{"compound": "Hf2ZrSe6", "space_group": "No. 164", "system": "P dopant on a Se site (site 1 of 3), 1 in every 24 substituted", "method": "DFT-PBEsol", "remark": "doubtful", "total spin magnetic moment of the cell [μB]": 0.277, "maximum spin magnetic moment on a single atom [μB]": 0.050}
{"compound": "ordered Hf0.4Zr0.6S2", "system": "As dopant on a S site (site 1 of 5) in a sheet, doped with 5% arsenic", "method": "DFT-PBE", "remark": "doubtful", "total spin magnetic moment of the cell [μB]": 0.333, "maximum spin magnetic moment on a single atom [μB]": 0.079}
{"compound": "ordered In0.25Ga0.75Se0.5S0.5", "space_group": "No. 156", "system": "Ge dopant on a Ga site (next to 1 Ga and 3 S), doped with 8.33% germanium", "method": "PBE+D3(BJ)", "remark": "doubtful: the moment doesn't fit the electron count, so bands are partly filled on this k-mesh", "total spin magnetic moment of the cell [μB]": 0.739, "maximum spin magnetic moment on a single atom [μB]": 0.092}
{"compound": "GeSi2N4", "space_group": "Cc", "system": "neutral N vacancy (site 3 of 4), 28-atom cell", "method": "DFT-PBEsol", "total spin magnetic moment of the cell [μB]": 1, "maximum spin magnetic moment on a single atom [μB]": 0.278}
{"compound": "Cd2GeSiO6", "space_group": "R3", "system": "Bi substituting for Si, 1 in 4", "method": "DFT (LDA)", "total spin magnetic moment of the cell [μB]": 0.925, "maximum spin magnetic moment on a single atom [μB]": 0.139}
{"compound": "HfSiC2", "space_group": "No. 160", "system": "neutral Hf vacancy, calculated in a cell of 28 atoms", "method": "DFT-PBE", "total spin magnetic moment of the cell [μB]": 2, "maximum spin magnetic moment on a single atom [μB]": 0.235}
{"compound": "Ag3Cu3N2", "space_group": "No. 115", "system": "Cd dopant on an Ag site (site 2 of 2), 1 in every 12 substituted", "method": "DFT-PBE", "remark": "doubtful", "total spin magnetic moment of the cell [μB]": 0.088, "maximum spin magnetic moment on a single atom [μB]": 0.010}
{"compound": "Hf2ZrS6", "space_group": "No. 164", "system": "As dopant on a S site (site 2 of 3), 1 in every 24 substituted", "method": "PBE+D3(BJ)", "remark": "doubtful: the moment doesn't fit the electron count, so bands are partly filled on this k-mesh", "total spin magnetic moment of the cell [μB]": 0.641, "maximum spin magnetic moment on a single atom [μB]": 0.132}
{"compound": "4H-SnS2", "space_group": "P63mc", "system": "P substituting for S (site 1 of 2), 1 in 16", "method": "PBE+D3(BJ)", "total spin magnetic moment of the cell [μB]": 1, "maximum spin magnetic moment on a single atom [μB]": 0.222}
{"compound": "Rb3Cl2Br", "space_group": "No. 187", "system": "Se dopant on a Br site, 1 in every 4 substituted", "method": "PW91", "total spin magnetic moment of the cell [μB]": 1, "maximum spin magnetic moment on a single atom [μB]": 0.351}
{"compound": "ordered In0.5Ga0.5S0.25Se0.75", "space_group": "No. 156", "system": "Ge dopant on a Ga site (site 2 of 2), 1 in every 8 substituted", "method": "DFT (LDA)", "remark": "doubtful: the moment doesn't fit the electron count, so bands are partly filled on this k-mesh", "total spin magnetic moment of the cell [μB]": 0.557, "maximum spin magnetic moment on a single atom [μB]": 0.107}
{"compound": "InGa2Al3N6", "space_group": "No. 8", "system": "neutral Ga vacancy (site 2 of 2), calculated in a cell of 36 atoms", "method": "DFT-PBE", "total spin magnetic moment of the cell [μB]": 3.001, "maximum spin magnetic moment on a single atom [μB]": 0.447}